Formula & System & Functional & Remark & E$_{elec}$(products) − E$_{elec}$(reactants) [eV] & Free energy of reaction, ΔG$_{r}$, at 200 °C and a partial pressure of 1 bar for each gas [eV] & Free energy of reaction, ΔG$_{r}$, at 300 °C and a partial pressure of 1 bar for each gas [eV] & Free energy of reaction, ΔG$_{r}$, at 400 °C and a partial pressure of 1 bar for each gas [eV] \\
\hline
reaction ZrCpCl3(g) + 23/3 SiH2Cl2(g) → ZrSi2(s) + 17/3 SiCl2(g) + 5/2 C2H4(g) + 5/3 H2(g) + 7 HCl(g) & - & rev-vdW-DF2 & this method missed its lab check, putting depositions too far uphill & 14.12 & 8.37 & 7.23 & 6.09 \\
Mo(C$_{6}$H$_{6}$)$_{2}$(g) + 6 NH$_{3}$(g) → Mo(s) + C$_{6}$H$_{6}$(g) + 6 HCN(g) + 9 H$_{2}$(g) & - & rev-vdW-DF2 & this method missed its lab check, putting depositions too far uphill & 11.43 & 3.38 & 2.13 & 0.87 \\
the reaction Rh(hfac)(CO)2(g) + 5/3 O3(g) → Rh(s) + 5/2 CF2O(g) + 2 CO2(g) + 5/2 CO(g) + HF(g) & hfac: hexafluoroacetylacetonate & rev-vdW-DF2 & this method missed its lab check, putting depositions too far uphill & -10.66 & -14.78 & -15.59 & -16.39 \\
the reaction Ir(C2H4)2(acac)(g) + 21/4 O2(g) → Ir(s) + 2 C2H4(g) + 4 CO2(g) + CO(g) + 7/2 H2O(g) & acac: acetylacetonate & r²SCAN+rVV10//rev-vdW-DF2 & this method missed its lab check, putting depositions too far uphill & -20.11 & -23.16 & -23.78 & -24.39 \\
reaction Co(acac)2(g) + 16 N2O(g) → Co(s) + 10 CO2(g) + 7 H2(g) + 16 N2(g) & acac: acetylacetonate & optB88-vdW//rev-vdW-DF2 & this method missed its lab check, putting depositions too far uphill & -36.20 & -48.75 & -50.93 & -53.16 \\
formation of solid tungsten from W(CO)$_{6}$(g) and 3 O$_{2}$(g) with release of 6 CO$_{2}$(g) & - & rev-vdW-DF2 & this method missed its lab check, putting depositions too far uphill & -14.20 & -14.88 & -15.05 & -15.21 \\
reaction Ru(acac)2(CO)2(g) + 5 O2(g) → Ru(s) + 4 CO2(g) + 8 CO(g) + 7 H2(g) & acac: acetylacetonate & RPBE//rev-vdW-DF2 & this method missed its lab check, putting depositions too far uphill & -10.25 & -20.57 & -22.36 & -24.15 \\
reaction Mo((CH3)3CN)2(N(CH3)2)2(g) + 2 SiH3CH3(g) → MoSi2(s) + 2 (CH3)3CNH2(g) + 2 CH3NCH2(g) + C2H4(g) + 3 H2(g) & - & optB88-vdW//rev-vdW-DF2 & this method missed its lab check, putting depositions too far uphill & 1.63 & -1.65 & -2.28 & -2.92 \\
reaction NiCp(NO)(g) + 3/2 chd(g) → Ni(s) + 3/2 C6H6(g) + CpH(g) + 1/2 N2(g) + H2O(g) & chd: 1,3-cyclohexadiene & optB88-vdW//rev-vdW-DF2 & this method missed its lab check, putting depositions too far uphill & -2.72 & -3.79 & -3.99 & -4.20 \\
reaction Cu(hfac)2(g) + 2 AlH3(N(CH3)3)(g) → Cu(s) + 2 AlH2(hfac)(g) + 2 N(CH3)3(g) + H2(g) & hfac: hexafluoroacetylacetonate & optB88-vdW//rev-vdW-DF2 & this method missed its lab check, putting depositions too far uphill & -2.86 & -4.37 & -4.66 & -4.94 \\
reaction Co(iPr-dad)2(g) + 2/3 Si3H8(g) → CoSi2(s) + 4 CH3CCH(g) + 4 HCN(g) + 26/3 H2(g) & iPr-dad: 1,4-diisopropyl-1,4-diazabutadiene & r²SCAN+rVV10//rev-vdW-DF2 & this method missed its lab check, putting depositions too far uphill & 15.97 & 3.49 & 1.32 & -0.85 \\